Computed values

Calculations on a substitutional Ge impurity at a lattice site 4.6 Å beneath the (10$\bar{1}$0) surface of Ru with RPBE on rescaled rev-vdW-DF2 geometries (remark: the same calculation in rev-vdW-DF2 missed its lab check on pure metals) yield an E$_{sub}$ (Ge replacing Ru, solid Ge and Ru as references) of 0.30 eV. Calculations on one Sc atom filling a single Al vacancy 4.2 Å beneath the Al/Ni-terminated (110) facet of NiAl with BEEF-vdW on rescaled rev-vdW-DF2 geometries (remark: the same calculation in rev-vdW-DF2 missed its lab check on pure metals) yield an E$_{sub}$ (Sc replacing Al, solid Sc and Al as references) of 0.52 eV. With r2SCAN+rVV10 on rescaled rev-vdW-DF2 geometries, we obtain for a single C-for-Sc substitution 4.9 Å under the mixed Al–Sc termination of Al$_{3}$Sc(111) (C shifts off the site during geometry optimization) (remark: the same calculation in rev-vdW-DF2 missed its lab check on pure metals) a ΔE$_{sub}$ for C replacing Sc, with μ(C) = E(CH$_{4}$, gas) − 2 E(H$_{2}$, gas) and μ(Sc) = E(solid Sc) per atom of 4.94 eV. With BEEF-vdW on rescaled rev-vdW-DF2 geometries, we obtain for As in place of one Rh atom in the top plane of the Rh(110) surface (remark: the same calculation in rev-vdW-DF2 missed its lab check on pure metals) a substitutional impurity formation energy (μ_As set by gaseous AsH$_{3}$ minus 3/2 H$_{2}$, μ_Rh by bulk solid Rh) of -2.72 eV and a segregation energy relative to the equivalent site 5.2 Å below the surface (negative if this site is favored) of -1.78 eV. Calculations on a substitutional Br impurity at a lattice site 2.1 Å beneath the (111) surface of Cu with r2SCAN+rVV10 on rescaled rev-vdW-DF2 geometries (remark: the same calculation in rev-vdW-DF2 missed its lab check on pure metals) yield an E$_{f}$(Br_Cu) vs. HBr(g) − 0.5 H$_{2}$(g) and solid Cu of 2.45 eV and a segregation energy relative to the equivalent site 4.1 Å below the surface (negative if this site is favored) of -0.15 eV. With rev-vdW-DF2, we obtain for Cu in place of one Si atom 1.4 Å below the Si-terminated NiSi2(111) surface (remark: this method missed its lab check on pure metals) an E$_{sub}$ (Cu replacing Si, solid Cu and Si as references) of 0.20 eV and a segregation energy relative to the equivalent site 4.6 Å below the surface (negative if this site is favored) of 0.45 eV. Calculations on a single B-for-Si substitution 2.5 Å under the mixed Ni–Si termination of NiSi(111) (b < a < c setting) with rev-vdW-DF2 (remark: this method missed its lab check on pure metals) yield a substitutional impurity formation energy (μ_B set by gaseous BH$_{3}$ minus 3/2 H$_{2}$, μ_Si by bulk solid Si) of 0.21 eV and a segregation energy relative to the equivalent site 4.9 Å below the surface (negative if this site is favored) of -0.05 eV. With BEEF-vdW on rescaled rev-vdW-DF2 geometries, we obtain for Ta in place of one Al atom in the top plane of the Al-terminated Al3Ta(110) surface (remark: the same calculation in rev-vdW-DF2 missed its lab check on pure metals) an E$_{sub}$ (Ta replacing Al, solid Ta and Al as references) of 2.09 eV and a segregation energy relative to the equivalent site 5.3 Å below the surface (negative if this site is favored) of 0.71 eV. Calculations on Br in place of one Al atom 4.1 Å below the Al/Co-terminated CoAl(110) surface with RPBE on rescaled rev-vdW-DF2 geometries (remark: the same calculation in rev-vdW-DF2 missed its lab check on pure metals) yield an E$_{f}$(Br_Al) vs. HBr(g) − 0.5 H$_{2}$(g) and solid Al of 5.93 eV. With BEEF-vdW on rescaled rev-vdW-DF2 geometries, we obtain for the Si-terminated C54-TiSi$_{2}$(111) surface with one Si atom at 4.4 Å depth replaced by In (shortest axis a, longest axis c) (remark: the same calculation in rev-vdW-DF2 missed its lab check on pure metals; the clean surface is partly reconstructed) a substitutional impurity formation energy (μ_In set by gaseous InH$_{3}$ minus 3/2 H$_{2}$, μ_Si by bulk solid Si) of -0.14 eV. With r2SCAN+rVV10 on rescaled rev-vdW-DF2 geometries, we obtain for Br_Si in CsCl-type RuSi(110) (Ru/Si termination, site depth 2.1 Å) (remark: the same calculation in rev-vdW-DF2 missed its lab check on pure metals) an E$_{f}$(Br_Si) vs. HBr(g) − 0.5 H$_{2}$(g) and solid Si of 5.31 eV and a segregation energy relative to the equivalent site 4.2 Å below the surface (negative if this site is favored) of -0.24 eV. With BEEF-vdW on rescaled rev-vdW-DF2 geometries, we obtain for Si in place of one Mo atom in the top plane of the Mo(110) surface (remark: the same calculation in rev-vdW-DF2 missed its lab check on pure metals) an E$_{sub}$ (Si replacing Mo, solid Si and Mo as references) of -1.51 eV and a segregation energy relative to the equivalent site 4.4 Å below the surface (negative if this site is favored) of -1.05 eV. Calculations on Ag-substituted tetragonal WSi$_{2}$(112) (Si-terminated, one Si → Ag, site depth 0.5 Å) with rev-vdW-DF2 (remark: this method missed its lab check on pure metals) yield an E$_{sub}$ (Ag replacing Si, solid Ag and Si as references) of 0.45 eV and a segregation energy relative to the equivalent site 4.4 Å below the surface (negative if this site is favored) of -2.41 eV. With rev-vdW-DF2, we obtain for a single Zn-for-Rh substitution 4.3 Å under the mixed Al–Rh termination of RhAl(110) (remark: this method missed its lab check on pure metals) an E$_{sub}$ (Zn replacing Rh, solid Zn and Rh as references) of 2.58 eV. With BEEF-vdW on rescaled rev-vdW-DF2 geometries, we obtain for a single Cl-for-Mo substitution 1.7 Å deep in the Si-terminated (10$\bar{1}$1) slab of hexagonal MoSi$_{2}$ (Cl shifts off the site during geometry optimization) (remark: the same calculation in rev-vdW-DF2 missed its lab check on pure metals; a host atom moved far off its site; metastable, as a structure with a displaced host atom lies lower) an E$_{f}$(Cl_Mo) vs. HCl(g) − 0.5 H$_{2}$(g) and solid Mo of 2.02 eV. Calculations on Sn in place of one Ir atom 2.3 Å below the Al/Ir-terminated IrAl(110) surface with BEEF-vdW on rescaled rev-vdW-DF2 geometries (remark: the same calculation in rev-vdW-DF2 missed its lab check on pure metals) yield an energy change on replacing one iridium atom with tin (source: solid α-tin, sink: solid iridium) of 3.00 eV and a segregation energy relative to the equivalent site 4.4 Å below the surface (negative if this site is favored) of -1.10 eV.